First-principles data

When Ru3IrNiAl5 in P4mm is calculated with GGA-PBEsol, the lowest zone-center optical phonon frequency (negative if imaginary) is 76.63 cm-1.